Compound  System  Method  Remark  end-of-run kinetic energy of the non-escaping atoms at t = 275 fs [eV]  ΔE_pot at end of run (275 fs) [eV]  Final energy loss to the surrounding solid through damping after 275 fs [eV]
reconstructed β-Si₃N₄(0001) without any termination  one impact of a neutral 50 eV Ar atom, incidence 0° from the normal, target 0.1 Å from the outermost atom, N, straight path 0.10 Å from N at the top and 1.47 Å from Si located 0.6 Å below the top, T_slab = 0 K  r²SCAN molecular dynamics  the slab is thin for this impact; one trajectory, not a mean  5.45  10.22  30.56